With r²SCAN on r²SCAN+rVV10 geometries, we obtain for a surface O atom (bonded to Si, and to Al of the adsorbate; 0.3 Å below the adsorbate-free surface's top heavy atom) beside the adsorbed product of the step O-H* + AlMe2(OiPr) → O-AlMe(OiPr)* + CH4 on α-cristobalite SiO2(101) with 4.9 single silanols per nm² (coverage 0.61 per nm²) (remark: the product may have lower forms) a Bader charge of O (ground state) of -1.62 e and a Bader charge of O (with the core hole, counting its charge) of -0.89 e.

With ωB97M-V//ωB97X-D3(BJ), we obtain for the gas-phase dissociation TaCl2Br⁺ → TaCl2 + Br⁺ (remark: not checked against measurements; a ground state's spin is unsure) a dissociation energy at 0 K of 8.29 eV.

With rev-vdW-DF2//r²SCAN+rVV10, we obtain for the reaction [C4H9S]* + HfCl4 → Cl* + [C4H9S]HfCl3 at a full inhibitor layer of butanethiol (bound by BuSH + OH* → C4H9S* + H2O; 3.1 per nm²) on amorphous Ta2O5 with 4.7 OH/nm² (surface cell area 1.27 nm²) (remark: not checked against measurements; a lower path may exist; from a constrained structure, not a true saddle; one patch of a glass that a learned potential made; the products lie above the transition state; the slab has a lower form; the top may be a constrained point on the way into the layer) a transition-state energy (relative to the separated reactants) of -0.23 eV.

With ωB97M-V/SMD//B3LYP-D4, we obtain for the first intermediate in the aqueous cleavage of the Ge-O bond of GeF3-OSiH3 (a cluster model of SiGe's oxide) by HCl (3 further explicit waters, etchant at 1 mol/L, its parts already together, associative path; at this point: adduct) a Ge-O Wiberg bond order (bond to the leaving group) of 0.68, an intrinsic atomic orbital charge on the central Ge of 1.70 e, an intrinsic atomic orbital charge on the leaving O of -0.95 e and a Ge-Cl Wiberg bond order (new bond) of 0.85.

Calculations on an O atom (bonded to 1 In, 2 Ga and 1 Zn; to 2 Ga and 1 Zn without the defect; 3.25 Å from the defect) at an O vacancy (charge +2; the missing O was bonded to 1 In, 2 Ga and 1 Zn; nearest metals In at 2.3 Å, Zn at 2.3 Å, Ga at 2.4 Å, Ga at 2.7 Å and Ga at 2.9 Å) in amorphous InGaZnO4 with r2SCAN (remark: such values missed their lab check; a learned potential made the glass; includes a lasting rearrangement of the glass) yield a quadrupole coupling C_Q of ¹⁷O of 2.65 MHz and a field-gradient asymmetry η of 0.83.

With ωB97M-V//ωB97X-D3(BJ), we obtain for the gas-phase dissociation PtCl2(CO)2 → PtCl2(CO) + CO (remark: not checked against measurements) a bond dissociation energy at 0 K of 1.73 eV.

Calculations on γ-Nb4N3 (#139) (r2SCAN-relaxed structure) with PBEsol + Boltzmann transport with a constant mean free path (remark: not checked against measurements) yield a transverse orbital magnetoresistance Δρ/ρ (averaged over three axes, with field times mean free path at 100 T nm) of 0.96 %, a transverse orbital magnetoresistance Δρ/ρ (averaged over three axes, with field times mean free path at 1000 T nm) of 27 %, a longitudinal orbital magnetoresistance Δρ/ρ (averaged over three axes, with field times mean free path at 100 T nm) of 0.32 % and a longitudinal orbital magnetoresistance Δρ/ρ (averaged over three axes, with field times mean free path at 1000 T nm) of 6.1 %.

With ωB97X-D3(BJ), we obtain for the transition state of the gas-phase reaction SiCl(CH3)3 + SiH3OSiOSiH3 → Si(CH3)3(SiCl(OSiH3)2) (singlet path; second reactant: a molecular model of a twofold Si, which is a silylene; surface modeled: silica) a magnitude of the imaginary frequency of 222 cm-1 and a total Hirshfeld charge on the first reactant's atoms of 0.04 e.

With PBEsol ΔSCF on r²SCAN+rVV10 geometries, we obtain for a surface Mo atom (bonded to 10 Mo, and to Si of the adsorbate; level with the adsorbate-free surface's top heavy atom; one of 2 alike) beside reacted Si(nPr)Cl3 (split into C3H7Si (on Mo) and 3 × Cl (on Mo)) on bare Mo(110) slab (areal coverage of 0.89 per square nanometer) (remark: its lab check passed, but had no case like this; other products may be lower) a core-level Mo 3d5/2 binding energy (from the Fermi level, calibrated to one measured line) of 227.57 eV and a core-level Mo 3d5/2 binding-energy shift (relative to the substrate's own line) of -0.32 eV.

Calculations on the loss of F⁻ from MoF4 on gas-phase electron attachment to leave neutral MoF3 with B2GP-PLYP-D3(BJ)//ωB97X-D3(BJ) (remark: not checked against measurements) yield a thermochemical threshold energy at 0 K of 1.16 eV.

With ωB97M-V//r²SCAN+rVV10, we obtain for the reaction Zr* + 4 F* + 2 pyridine(g) → Zr vacancy + ZrF4(py)2(g) (py = pyridine) at a top Zr atom (originally bonded to already come out onto the surface, 6.4 Å from its site, and has 6 F) on fluorinated (-111) facet of m-ZrO2 carrying 18.0 F per square nanometre (on a reconstructed surface, cell area 1.33 nm²) (remark: not checked against measurements; the surface has many rebuilt forms, and lower ones may exist; the surface is metastable, as it has a lower form) an overall reaction energy per atom removed of 0.37 eV.

Calculations on the gas-phase dissociative ionization e⁻ + AlH(SiH3) → AlH + SiH3⁺ + 2 e⁻ with r²SCAN-D4//ωB97X-D3(BJ) (remark: not checked against measurements) yield a thermochemical threshold energy at 0 K of 10.07 eV.

With r2SCAN, we obtain for W at the coincidence-site interface formed by Mo(110) and 3C-SiC(111) with Si termination (solute coverage 1 atom per 0.84 nm², 6:5 coincidence cell, 19.5° rotation, SiC strained 2.3% and 0.2%) (remark: not checked against measurements; an idealized interface, with no sites tried inside the SiC; includes a transfer of charge that parted faces wouldn't have) a free-surface segregation energy from a substitutional site in bulk Mo (negative if bound) (solute on the SiC fracture surface) of 2.31 eV.

Calculations on the gas-phase dissociative electron attachment e⁻ + SiCl3(OMe) → SiCl3⁻ + OCH3 with CCSD(T)//ωB97X-D3(BJ) (remark: not checked against measurements) yield a thermochemical threshold energy at 0 K of 2.21 eV.

Calculations on a surface Ti atom (bonded to 5 N, and to O of the adsorbate; 0.1 Å below the adsorbate-free surface's top heavy atom; one of 2 alike) beside intact adsorbed CF3COOH on bare TiN (100) substrate (areal coverage of 0.86 per square nanometer) with RPBE ΔSCF on r²SCAN+rVV10 geometries (remark: its lab check passed, but had no case like this; at best metastable, as a reacted form is lower) yield a core-level Ti 2p3/2 binding-energy shift (relative to the substrate's own line) of 0.04 eV.

Calculations on Pt–Al vacancy pair in Pt2Al3 (#164) with PBEsol + transition-state theory with r²SCAN vibrations (remark: the same calculation in r2SCAN missed its lab check on diffusion in compounds; a lower path may exist; an unusually large prefactor, for which the harmonic approximation is untested) yield a log10 of the defect's own diffusion coefficient in cm²/s at 300 °C (along c) of -18.8.

With B2GP-PLYP-D3(BJ)//ωB97X-D3(BJ), we obtain for vapor-phase GeCl3(O2CH) splitting into neutral GeCl3 and O2CH fragments (remark: not checked against measurements) a bond dissociation energy at 0 K of 4.00 eV.

With r2SCAN, we obtain for interstitial Cr in zinc-blende AlP (F-43m) a distance from the Cr atom to its nearest neighbour, P (charge +2) of 2.37 Å.

With ωB97X-D3(BJ), we obtain for gaseous TaFCl2⁺ (doublet, cation of: dichlorofluorotantalum) a harmonic wavenumber (mode 1 of 6 in ascending order) of 40 cm-1, a harmonic wavenumber (mode 2 of 6 in ascending order) of 108 cm-1, a harmonic wavenumber (mode 3 of 6 in ascending order) of 155 cm-1, a harmonic wavenumber (mode 4 of 6 in ascending order) of 473 cm-1, a harmonic wavenumber (mode 5 of 6 in ascending order) of 494 cm-1 and a harmonic wavenumber (mode 6 of 6 in ascending order) of 767 cm-1.

With r2SCAN, we obtain for Rh (Fm-3m) (remark: not checked against measurements) a bulk ballistic conductance per area at 300 K (along [100]) of 2.38 ×10¹⁵ S/m².

Calculations on the gas-phase reaction Si5H12 + H2O → Si(SiH3)3(OH) + SiH4 with PBE0-D3(BJ) (remark: not checked against measurements; the barrier from the reactants' complex may be much higher) yield an activation enthalpy at 298 K (one step, from separated reactants) of 168.3 kJ/mol and an activation entropy at 298 K and 1 bar (one step, from separated reactants) of -135 J/(mol K).

Calculations on gaseous CdI (name: cadmium monoiodide) with r²SCAN-D4//ωB97X-D3(BJ) (remark: not checked against measurements) yield a vertical ionization energy of 8.24 eV, an adiabatic ionization energy of 8.24 eV and an adiabatic electron affinity of 2.34 eV.

Calculations on ZrNi2 (#227) (r2SCAN-relaxed structure) with LAK + Boltzmann transport with a constant relaxation time (remark: the same calculation in r2SCAN missed its lab check on Hall coefficients for a constant mean free path; the lattice has imaginary phonons at 295 K in one or more functionals; the mean Hall coefficient's sign depends on the scattering that is assumed) yield an ordinary weak-field Hall coefficient at 295 K (negative if electron-like) of 3.73 ×10⁻¹⁰ m³/C.

Calculations on gaseous Ru(NH2)3⁻ (singlet, anion of: triamidoruthenium) with ωB97M-V//ωB97X-D3(BJ) yield an electronic energy of the triplet relative to the singlet of 0.50 eV.